First-principles data

ωB97M-V/SMD//B3LYP-D4 run on first transition state in the aqueous cleavage of the Si-O bond of Si(OSiH3)F2-OSiH3 (a cluster model of SiO2) by acetic acid, 3 further explicit waters, etchant at 1 mol/L, associative path; at this point: Si-O forms finished: Wiberg index of the scissile Si–O bond to the leaving group = 0.72, IAO partial charge of the central Si = 2.00 e, net atomic charge of the leaving O from IAO population analysis = -1.01 e, forming-bond Si–O Wiberg index = 0.22
HSE06 on r2SCAN geometries run on In-Ga-Zn oxide (amorphous, 1:1:4 metal atomic ratio), O atom (bonded to 2 In and 2 Zn; 3.62 Å from the defect) at interstitial H (charge -1; as a hydroxyl; nearest metals Ga at 2.5 Å, Zn at 2.6 Å, Zn at 2.6 Å, In at 2.6 Å and Zn at 2.7 Å) (remark: such values missed their lab check; a learned potential made the glass; it may ionize in a larger cell; metals trap two of the electrons, and in HSE06 such forms are almost never as stable as charge +1) finished: NQCC C_Q for ¹⁷O = 1.70 MHz
ωB97M-V/SMD//B3LYP-D4 with no outer waters and a literature proton hydration energy run on ionization of [Ru(CH3N5)(OH)(H2O)4]²⁺ in water to H⁺ and the conjugate base [Ru(CH3N5)(OH)2(H2O)3]⁺, ligand, in any protonation state: 5-aminotetrazolate (remark: this method missed its lab check; the method's mean absolute error on like measurements is 4.1 log units) finished: pKa value at 25 °C = -1.5, standard Gibbs free energy of reaction at 25 °C = -8.5 kJ mol⁻¹
a collision-limit estimate on ωB97M(2)//PBE0-D3(BJ) run on gas-phase reaction Pd(CO)4 → Pd(CO)3 + CO (remark: not checked against measurements) finished: upper-bound log10 k(p→∞) at 200 °C, with k in s⁻¹ = 12.1